First-principles data

| compound | space group | case | functional | remark | result |
|---|---|---|---|---|---|
| Sc2RuZn3 | R-3m | - | r2SCAN | - | net magnetic moment μ 0.0 Bohr magnetons per atom |
| HfPo2O6 | Immm | (110) surface | r2SCAN | perhaps lowered by a distortion | surface formation energy 0.7 J m⁻² |
| (310)-oriented PtGa₅ surface | I4/mcm, no. 140 | - | r2SCAN | - | surface formation energy 0.8 J m⁻² |
| CdZn3Se4 | P63mc | (10-10) surface | r2SCAN+rVV10 | - | E_vac − E_VBM 5.9 eV |